Simulation summary

* TaNbC₂ (P-6m2), Cl_C center (next to 3 Nb and 2 Ta), 1 in 16: DFT (PBE) (remark: doubtful: it includes the strain energy of another functional's geometry) substitution energy E_sub 3.14 eV
* Au₂ZnSnTe₄ (I-42m), Al_Sn center, 1 in 4: optB88-vdW (remark: doubtful: it includes the strain energy of another functional's geometry) substitution energy E_sub -0.98 eV
* chalcopyrite ZnGeAs₂, Cd_Zn center, 1 in 8: PBE+D3 (remark: doubtful: it includes the strain energy of another functional's geometry) substitution energy E_sub 0.39 eV
* TiNbRu₄Al₂ (R-3m), Hf_Nb center, 1 in 4: PW91 (remark: doubtful: it includes the strain energy of another functional's geometry) substitution energy E_sub -0.18 eV